First-principles data

CdHgTe2 (space group P3121, No. 152), Cu_{i}^{0} defect, 36-atom simulation cell, with respect to the elemental phases by PET-OMat-S (machine-learned potential) → defect formation energy 0.71 eV
Ba3O (space group Cmme), (110) surface, 6.0 Å film by HSE06 hybrid DFT → computed VBM–CBM gap 0.00 eV
TiWP2 (space group P-3m1), Zr substituting for W, 1 in 9 by HSE06 hybrid DFT → substitution energy -1.40 eV
SbTeBr (space group P3m1) by MACE-MPA-0+D3(BJ) (machine-learned potential) → Hill shear modulus 10.70 GPa, Young's modulus (Voigt–Reuss–Hill average) 27.54 GPa, elastic stiffness c11 45.65 GPa, elastic stiffness c12 17.95 GPa, elastic stiffness c13 12.66 GPa, elastic stiffness c33 25.84 GPa
In5P2As3 (space group F222, No. 22), Sn_{As} defect (site 2 of 2), substituted fraction x = 1/9 by DFT-LDA (remark: doubtful: it includes the strain energy of another functional's geometry) → substitution energy 1.36 eV
Y5SnSe4 (space group I4/m, No. 87), Te_{Se} defect, substituted fraction x = 1/12 by OFR2 → electronic density of states near the Fermi level (within about 0.4 eV) 0.431 states/eV per atom
SnGe3Si (space group Cm, No. 8) by DFT-LDA → computed energy separation between the highest filled and lowest empty states 0.035 eV, computed widest DOS gap near the Fermi level EF 0.236 eV
Mo3Cr (space group Pm-3n) by r2SCAN meta-GGA → a-axis length 4.907 Å
Cs2ZnSnTe4 (space group I-42m) by DFT-LDA → elastic stiffness c33 57.68 GPa, elastic stiffness c44 9.85 GPa, Poisson's ratio νH in the Hill approximation 0.285, polycrystalline longitudinal elastic wave velocity vl 2.570 km/s, transverse sound velocity vt of the polycrystalline aggregate 1.409 km/s, Debye temperature (elastic) 142.2 K
Mo9Pt2Ag (space group P2/m, No. 10) by HSE06 hybrid DFT → electronic density of states near the Fermi level (within about 0.4 eV) 0.608 states/eV per atom
LaYSbO4I (space group I4/mmm) by HSE06 hybrid DFT → ρ_calc 6.123 g cm⁻³, mean NN distance 2.359 Å, a-axis length 5.552 Å, c-axis lattice parameter 19.02 Å, mean interatomic distance between yttrium and its 4 nearest neighbouring atoms 2.243 Å, mean interatomic distance between antimony and its 4 nearest neighbouring atoms 2.117 Å
SrCa3Zn8 (space group P3m1), neutral Zn vacancy (site 4 of 4), 36-atom cell by r2SCAN meta-GGA → electronic density of states near the Fermi level (within about 0.4 eV) 0.450 states/eV per atom
SrCa3Ag4 (space group P4/mmm, No. 123) by MACE-MPA-0 (machine-learned potential) → bulk modulus K 29 GPa
MgZnO2 (space group Pna21, No. 33), (100) face, 14.1 Å thick layer by PBEsol+D3 → E_vac − E_VBM 5.48 eV
Pd5In2Ge (space group Pbam, No. 55) by r2SCAN meta-GGA → electronic density of states near the Fermi level (within about 0.4 eV) 0.342 states/eV per atom
CsCl-type BeCu by HSE06 hybrid DFT → electronic density of states near the Fermi level (within about 0.4 eV) 0.217 states/eV per atom
silica (SiO2) (space group P1, No. 1), Cd_{Si} defect (site 2 of 4), substituted fraction x = 1/8 by r2SCAN meta-GGA → net spin magnetisation per cell 2 Bohr magnetons, largest local spin magnetic moment μ_spin 0.632 Bohr magnetons
GeTe, (100) film, about 12 Å thick by HSE06 hybrid DFT (remark: doubtful: this k-mesh is coarse for a metal) → electron affinity (EA) 3.62 eV
Cs2CaCl2I2 (space group I4/mmm, No. 139) by HSE06 hybrid DFT → volume 42.0 Å3/atom
CaScAu4 (space group P4/mmm, No. 123) by SevenNet-l3i5 (machine-learned potential) (remark: without LO-TO splitting) → highest Γ-point phonon frequency 215 cm-1
Ta2W3 (space group R-3m, No. 166) by r2SCAN+SOC (remark: doubtful: it includes the strain energy of another functional's geometry) → enthalpy of formation -0.11 eV atom⁻¹
SrCaGa2 (space group Amm2, No. 38), (010) face, 8.2 Å thick layer by DFT (PBEsol) → electronic density of states near the Fermi level (within about 0.2 eV) 0.645 states/eV per atom
ThAsS (space group P4/nmm, No. 129), (101) face, 7.2 Å thick layer by r2SCAN meta-GGA → surface formation energy 0.92 J/m2
Th2Al2C3 (space group Pnnm), (010) surface, 17.3 Å film by optPBE-vdW → electronic density of states near the Fermi level (within about 0.2 eV) 0.244 states/eV per atom